Simulation summary

Calculations on AgAu2C6N6Rb3 (P-1) with DFT (PBE) yield an electron effective mass of 0.81 m_e. Calculations on HgMnO3 (Pm-3m) with DFT (PBE) yield a bulk modulus of 177 GPa. Calculations on GeSi9 (R3m) with DFT (PBEsol) yield a calculated widest gap near the Fermi level of 0.423 eV and a calculated gap between filled and empty levels of 0.423 eV. Calculations on the (111) surface of L12 TiZn3 (Pm-3m) (11.1 Å film) with DFT-LDA yield a density of states within about 0.2 eV of the Fermi level of 0.826 states/eV per atom. Calculations on EuSrO2 (P4/mmm) with DFT (PBE) yield a mean Fermi velocity of 1.124 10⁵ m/s and a largest spin moment on one atom of 6.609 μB. Calculations on ordered Ge0.7Si0.3 (Cm) with DFT (PBE) yield a lattice constant a of 6.950 Å, a lattice constant b of 4.013 Å and a lattice constant c of 16.52 Å. Calculations on the (010) surface of monoclinic NaOH (P21/m) (6.7 Å film) with DFT-LDA (remark: doubtful: it includes the strain energy of another functional's geometry) yield a surface energy of 0.5 J/m2. With PET-OMat-S (machine-learned potential), we obtain for AgI4Na3 (P-43m) a bulk modulus of 13 GPa. With PET-OMat-S+D3(BJ) (machine-learned potential), we obtain for a two-dimensional structure of ordered SnSe0.75S1.25 (Cm) (2-layer) a cleavage energy of 0.3 J/m2. Calculations on the (101) surface of Ta2Co (I4/mcm) (7.7 Å film) with DFT (PBE) yield a surface energy of 2.8 J/m2. With r2SCAN meta-GGA, we obtain for the (010) surface of InAlP2 (Pmc21) (13.8 Å film) an ionization potential of 5.5 eV. With WC, we obtain for ordered AlP0.5Sb0.5(11-20) (P3m1) (d_slab = 6.1 Å) an ionization potential of 5.0 eV. Calculations on wurtzite zinc(II) sulfide(10-10) (d_slab = 6.6 Å) with PET-OMAD-S (machine-learned potential) yield a surface energy of 0.4 J/m2. Calculations on a neutral interstitial He atom in ordered Ga0.5Al0.5Sb (P3m1) (36-atom supercell, elemental reference states) with PET-MAD-S 1.6 (machine-learned potential) yield a formation energy of 0.4 eV. With SevenNet-0 (machine-learned potential), we obtain for Zn substituting for Al in Sc2InAlN4 (C2/m) (1 in 4) a substitution energy of 2.4 eV. Calculations on a (0001) surface slab of AuMg3 (~8 Å thick, outermost Mg replaced by Al) with DFT (PBE) yield a work function of 4.2 eV. With DFT (PBEsol), we obtain for Heusler MgNi2Sn(110) (d_slab = 6.5 Å) a surface energy of 1.2 J/m2. Calculations on ordered W0.5Mo0.5Te2 (Pmma) with DFT (PBEsol) yield a calculated smallest direct gap of 0.787 eV. With r2SCAN meta-GGA, we obtain for LuGe2NbO8 (I-4m2) a formation energy of -2.5 eV/atom. With DFT (PBEsol), we obtain for BN2Sc(001) (C2/m) (d_slab = 14.6 Å) (remark: doubtful: it includes the strain energy of another functional's geometry) a surface energy of 0.7 J/m2. With r2SCAN meta-GGA, we obtain for S substituting for C in rock-salt VC (Fm-3m) (1 in 16) a lattice constant a of 4.197 Å, a mean distance from the doped site to its 6 nearest neighbours of 2.310 Å and a change in volume per atom of 3.601 %. With DFT (PBEsol), we obtain for ordered Mg0.5Zn0.5F2 (I41md) an electron effective mass of 0.49 m_e. With PET-MAD-S 1.6 (machine-learned potential), we obtain for ordered Ba0.75Sr0.25S (Pm-3m) a volume of 32 Å³/atom. Calculations on BiSb3Te6 (Cm) with PBE+D3(BJ) yield a mean spacing of the layers of 9.984 Å.